First-principles data

At the DFT-PBEsol level, Cs2PbSnI6 [P4/m, #83] (-2.4% equibiaxial strain in (001)) shows an out-of-plane strain normal to (001) of 1.169 %.
At the DFT (LDA) level, ordered Si0.5Ge0.25Sn0.25 [P-4m2, #115] (+2.4% equibiaxial strain in (001)) shows an out-of-plane strain normal to (001) of -2.058 %.
According to DFT-PBE, rutile-type VF2 (-0.5% equibiaxial strain in (001)) has an out-of-plane strain normal to (001) of 0.416 %.
According to DFT-PBEsol, K2NiF4-type Sr2SnO4 [I4/mmm, #139] (-0.5% equibiaxial strain in (001)) has an out-of-plane strain normal to (001) of 0.322 %.